Simulation summary

barium magnesium zinc germanide BaMg2ZnGe (I4mm) by r2SCAN => elastic stiffness constant C11 88.4 GPa, elastic stiffness constant C12 18.7 GPa, elastic stiffness constant C13 26.8 GPa, elastic stiffness constant C33 71.6 GPa, elastic stiffness constant C44 38.3 GPa, elastic stiffness constant C66 31.6 GPa